Calculated properties

Crystal	Space group	Theory	Remark	E_form [eV per atom]	observed
orthorhombic SrCdS₂O₈	Amm2	PBEsol	-	-1.88	-
orthorhombic BaCaZr₂O₆	Amm2	PBE	doubtful: it includes the strain energy of another functional's geometry	-3.23	-
tetragonal SrIn₂Si₂	I4/mmm	PBE	-	-0.08	-
hexagonal CdIn₂SiO₆	P-6m2	PBEsol	-	-1.59	-
wurtzite BeTe	-	PBEsol	-	-0.34	-
1T-HfS₂	-	rev-vdW-DF2	doubtful: it includes the strain energy of another functional's geometry	-1.73	-
Ba2ZrTiO6	Fm-3m	PBEsol	-	-3.31	-
rhombohedral Pt₃CoAl₄	R3	PBE	doubtful: it includes the strain energy of another functional's geometry	-0.84	-
tetragonal Mg₈Sc₂Fe	P4/mmm	PBE	-	0.08	-
orthorhombic TiO₂	Pnma	PBE	-	-3.02	TiO2 (phase not stated): formation enthalpy -939.7 kJ/mol (298.15 K)
orthorhombic CsRbSnBrI₅	Imm2	r²SCAN	-	-1.25	-
trigonal Pt₂S₂SeTe	P3m1	PBE	doubtful: it includes the strain energy of another functional's geometry	0.07	-
YScGa2N4	R-3m	r²SCAN	-	-1.06	-
AlBCSe	P3m1	rVV10	-	0.28	-
IrNiGe	Pmn21	PBE	doubtful: it includes the strain energy of another functional's geometry	-0.18	-
MgGeN2	P3m1	revPBE	-	-0.25	-
trigonal TiOsSb	P31m	MACE-MPA-0 (machine-learned potential)	-	-0.17	-
PtCuGa	F-43m	PBE	-	-0.12	-
cubic AuCdSb	F-43m	PET-OMat-S (machine-learned potential)	-	-0.04	-
tetragonal CsWN₂F	P4/mmm	PBE	-	-0.56	-
rhombohedral AgAu₅AlSn	R3m	PBEsol	-	-0.11	-
tetragonal CuNa₂SbI₆	P4/m	PBE	-	-0.64	-
hexagonal PbCdS₂	P-6m2	r2SCAN+rVV10	-	-0.45	-
trigonal Ba₃CoSi₂O₈	P-3m1	PBE+U	-	-3.08	-